Computed values

Compound & Symmetry & Case & Theory & Remark & Result \\
\hline
Ta5N6 & P63/mcm & Os on N's site & DFT-r2SCAN & not checked against measurements; the ideal crystal is unstable in this method & Os impurity formation energy, referenced to bulk Os and N₂ 5.43 eV \\
hexagonal La₂O₃ & - & defect pair of yttrium on the lanthanum site and hydrogen at an interstitial site, charge +1, atom: O with 1 H at 0.98 Å, 5 La at 2.71 to 2.93 Å, 1 O at 2.87 Å and 1 Y at 3.09 Å, 1.0 Å from the defect & r²SCAN ΔSCF & such values missed their lab check & O 1s core-level shift relative to the same site in the perfect crystal 2.74 eV; ΔE_B(O 1s) relative to the perfect-crystal O site average 2.48 eV; O 1s BE shift due to initial-state effects, relative to the same lattice site in the pristine bulk 1.76 eV; final-state relaxation contribution to the O 1s BE shift from the perfect-lattice value at the same site 0.98 eV \\
hydroxylated monoclinic ZrO₂(001) surface bearing 7.5 bridging OH/nm², after 0.9 OH/nm² were substituted by F & - & reaction OH(surface) + 1/2 F2(g) → F(surface) + 1/2 O2(g) + 1/2 H2(g), lateral cell area of 1.07 nm² & rev-vdW-DF2//r²SCAN+rVV10 & not checked against measurements & integral reaction energy at this coverage, averaged from zero coverage -0.75 eV \\
hydroxylated α-cristobalite SiO₂(101) (single silanols, 4.9 OH/nm²) & - & reaction O-SiH3* + O → O-SiH2* + OH (hydrogen abstraction by a radical; following O-H* + SiH3(NiPr2) → O-SiH3* + HNiPr2; the grafted Si is bonded to one O of the surface), periodic cell with a 1.63 nm² cross section & r²SCAN+rVV10 & - & vacuum-referenced highest occupied level of the unreacted slab -8.12 eV; energy of the slab's lowest unoccupied state relative to the vacuum level before reaction -1.52 eV; vacuum-aligned highest occupied eigenvalue of the slab in the final state without any gas-phase product -5.60 eV; post-reaction slab LUMO (vs. vacuum, any volatile product removed) -3.07 eV \\
SiTi & Pnma & germanium on the titanium site, chemical-potential range limited by precipitation of the pure elements or by vacancies forming spontaneously, without other compounds as competing phases & DFT-r2SCAN & not checked against measurements & solution energy of Ge under Ti-rich conditions, relative to bulk Ge 4.55 eV; solution energy of Ge under Si-rich conditions, relative to bulk Ge 2.94 eV \\
amorphous InGaZnO₄ cooled from the melt at 270 K/ps & - & H atom (neighbours Zn at 1.68 Å (which has 3 O), In at 2.10 Å (5 O); nearest O at 2.57 and 2.72 Å; H at 1.61 Å) at two interstitial H from a split H2 (charge 0; as one H on metal and a hydroxyl; the metals nearest to either H are Zn at 1.7 Å, In at 2.1 Å, Zn at 2.5 Å, Zn at 2.5 Å and In at 2.7 Å) & HSE06 on r²SCAN geometries & such values missed their lab check, which had only other elements; a learned potential made the glass & ²H quadrupole coupling C_Q (eQV_zz/h) 0.051 MHz; asymmetry η_Q of the quadrupole coupling tensor 0.40 \\
the reaction Si2H6* + I* → SiH3SiH2* + HI* on Si-terminated HfSi(210) (axes b < c < a) & - & - & harmonic transition-state theory on RPBE//rev-vdW-DF2 & an adsorbate has partly split; the barrier may be too low, as DFT didn't follow the whole path; the barrier may be far too high, as the path may not begin at the reactant's lowest pose & log10 of the forward rate constant in s⁻¹ at 200 °C, per site at unit coverages -4.3; log10 of the forward rate constant in s⁻¹ at 300 °C, per site at unit coverages -1.0; log10 of the forward rate constant in s⁻¹ at 400 °C, per site at unit coverages 1.3; log₁₀(k_−1/s⁻¹), reverse step, per site with θ = 1 for each reacting adsorbate, T = 300 °C 7.9 \\
aqueous reaction TiF₃-OSi(OH)₃ + HCl (Ti–O cleavage, Ti silicate cluster model) & - & 3 more waters included explicitly, 1 mol dm⁻³ etchant with its components already associated, metal first takes up the new ligand & ωB97M-V/C-PCM//B3LYP-D4 & this method missed its lab check; includes the metal's uptake of water; the metal may hold too few waters; forms with a further bridge, which can be much lower, were left out & ΔG(separated reactants → reactant complex) at 25 °C -44.6 kJ mol⁻¹; Gibbs free energy of the first transition state (Ti-Cl bond formation) relative to the separated reactants at 25 °C -8.2 kJ mol⁻¹; free energy of intermediate 1 (bond not yet cleaved, new ligand other than water bound to the metal) at 25 °C with respect to the separated reactants -37.7 kJ mol⁻¹; ΔG of TS2 vs. separated reactants (H transfer, 25 °C) -29.1 kJ mol⁻¹; ΔG(separated reactants → Int2) at 25 °C, with the bond still intact and a new ligand other than water on the metal -41.2 kJ mol⁻¹; ΔG(separated reactants → product complex) at 25 °C -43.2 kJ mol⁻¹ \\
splitting of surface-bound SiHCl₃ into surface-bound SiHCl₂ and Cl on the Co/Si-terminated (100) face of CoSi already carrying 20.5 adsorbed cobalt atoms per square nanometer & - & simulation cell of 1.17 nm² in the surface plane & r²SCAN+rVV10//rev-vdW-DF2 & the same calculation in rev-vdW-DF2 missed its lab check on clean surfaces' barriers; the energy of spin polarization is rev-vdW-DF2's; an adsorbed state may be short-lived; the slab's lower magnetic state isn't used; further bonds break past the saddle & reverse activation barrier from the separately adsorbed products 2.99 eV \\
TiSi2 & Cmcm & free-standing 0.78 nm diameter [100] nanowire, 12 atoms per repeat, as Ti4Si8, 300 K, current along the wire & DFT-r2SCAN & not checked against measurements; magnetic here, unlike the bulk, perhaps spuriously & ballistic quantum conductance at ΔE_F = -0.2 eV 3.26 G₀; ballistic quantum conductance at ΔE_F = -0.1 eV 3.11 G₀; ballistic quantum conductance at ΔE_F = +0.1 eV 3.18 G₀; ballistic quantum conductance at ΔE_F = +0.2 eV 3.34 G₀ \\
5-coordinated surface site of GaF₃ (01-12) & - & reaction GaH* + 2 F* → Ga vacancy + GaHF2(g) at a top Ga atom (originally bonded to 5 F), lateral cell area of 2.01 nm² & r²SCAN+rVV10 & not checked against measurements; a state may be metastable & etch product desorption energy 3.69 eV \\
Ni at a Si site of the [001] Σ5 (310) symmetric tilt grain boundary in C1 (CaF2-type) CoSi₂ & - & Si-site substitution at the site of greatest compression, GB area per solute 0.89 nm² & DFT-r2SCAN & not checked against measurements & energy change on moving the solute from a substitutional site in bulk CoSi₂ to the segregation site 0.05 eV \\
clean (001)-oriented monoclinic HfO₂ surface & - & surface Hf atom (bonded to 6 O; 0.9 Å below the adsorbate-free surface's top heavy atom) beside intact adsorbed SiF4, surface coverage 0.95 nm⁻² & r²SCAN+rVV10 & the surface is metastable, as it has a lower form; at best metastable, as a reacted form is lower; a bond of the surface opens & minimum bond distance r_min(Hf–O) 2.02 Å; maximum bond distance r_max(Hf–O) 2.26 Å \\
zinc-blende BN & - & defect pair of magnesium on the boron site and hydrogen at an interstitial site, charge +1, spin 1/2, about Cs symmetry, nucleus: Mg with 4 N at 1.83 to 1.86 Å, part of the defect, 1.86 Å from the atom with the most spin & DD-PBE0 on HSE06 geometries & probably depends on the cell's size; the isotropic part lacks core polarization & ²⁵Mg isotropic hyperfine coupling constant 9.20 MHz; axial component b of the ²⁵Mg hyperfine tensor (A_∥ = A_iso + 2b) -2.89 MHz \\
amorphous Ga₂O₃ (a-Ga₂O₃) & - & O atom (bonded to 3 Ga; 3.63 Å from the defect) at an O vacancy (charge +2; the missing O was bonded to 3 Ga; nearest metals Ga at 2.1 Å, Ga at 2.1 Å, Ga at 2.2 Å, Ga at 3.1 Å and Ga at 3.1 Å) & DFT-r2SCAN & not checked against measurements; a learned potential made the glass; without the cell's charged background, about 0.2 eV higher per unit of positive charge; with the core hole its sign may differ & initial-state O 1s core-level shift (CLS) from the mean O binding energy in the defect-free film 0.30 eV; initial-state contribution to the O 1s binding energy shift, referenced to the same atom with no defect present 0.21 eV \\
silicon (100)-(2×1) with a single fluorine on each dimer atom & - & etch step F(g) → F (on its neighbour Si), with the surface's Si-Si parted (the first reaction of F• near the Si-Si back bond of (*Ge)(*Si)SiF2; once the site has reacted with 1 F2; Ge in place of one of the site's Si neighbours), lateral cell area of 1.18 nm² & RPBE//r²SCAN+rVV10 & not checked against measurements & reaction energy relative to the separated reactants -2.81 eV \\